- (010)-oriented monoclinic Al13Ru4 surface in C2/m, terminated by 2 Ru over half a layer of Al, 2 Al, 8 Al and Ru8Al17: r²SCAN mean of the two principal surface stresses (tension positive) 1.5 N/m
- (103)-oriented tetragonal Al4RhLa2Ge2 surface in I4/mmm, terminated by La over Al: r²SCAN mean of the two principal surface stresses (tension positive) 1.2 N/m
- Ti3Rh2In3 in P-62m, (0001) surface, ending in half a plane of Ti over Rh2In3: r²SCAN mean of the two principal surface stresses (tension positive) 0.6 N/m
- Mg5Pd2 in P63/mmc, (10-11) surface, ending in half a plane of Mg over Mg and 2 Pd: r²SCAN mean of the two principal surface stresses (tension positive) 0.4 N/m
- (103)-oriented tetragonal Co2CeSi2 surface in I4/mmm, terminated by Co over Si: r²SCAN mean of the two principal surface stresses (tension positive) 0.0 N/m
- (10-11)-oriented trigonal Zn2Pt2LaBa surface in P-3m1, terminated by half a layer of Ba over Zn: r²SCAN mean of the two principal surface stresses (tension positive) 0.8 N/m
- (100)-oriented orthorhombic Sn4Ag4Pr3 surface in Immm, terminated by Sn4Ag4Pr3 over Sn4Ag4Pr3: r²SCAN mean of the two principal surface stresses (tension positive) 1.0 N/m
- (011)-oriented orthorhombic AlZr3C surface in Cmcm, terminated by Zr over Zr, Zr and Al2C2: r²SCAN mean of the two principal surface stresses (tension positive) 1.8 N/m
- hexagonal ZrI3 (zirconium triiodide) in P6_3/mcm, (11-20)-oriented surface, terminated by I (out of 3 I) over 2 I (out of 3 I) and 2 Zr: r²SCAN+rVV10 mean of the two principal surface stresses (tension positive) -0.1 N/m
- Ag2SnTeS2 in Cmc21, (110) surface, ending in AgSnTeS over Ag: r²SCAN+rVV10 mean of the two principal surface stresses (tension positive) 0.5 N/m
- (100)-oriented tetragonal FeNb4Si surface in P4/mcc, terminated by half a layer of Si over Nb: r²SCAN mean of the two principal surface stresses (tension positive) 1.1 N/m
- HfZrCuSi4 in Cmcm, (010) surface, ending in Si over Hf: r²SCAN mean of the two principal surface stresses (tension positive) 0.6 N/m
- (101)-oriented tetragonal HfGeS surface in P4/nmm, terminated by S over Ge: r²SCAN mean of the two principal surface stresses (tension positive) 3.4 N/m
- LaMgNi4 in F-43m, (100) surface, ending in half a plane of Mg over 2 Ni: r²SCAN mean of the two principal surface stresses (tension positive) 1.7 N/m
- (01-12)-oriented rhombohedral Ti2P3O12 surface in R-3c, terminated by O over PO2: r²SCAN mean of the two principal surface stresses (tension positive) 0.9 N/m
- (10-10)-oriented trigonal Ti6O surface in P-31m, terminated by 2 Ti over Ti2O: r²SCAN mean of the two principal surface stresses (tension positive) 2.7 N/m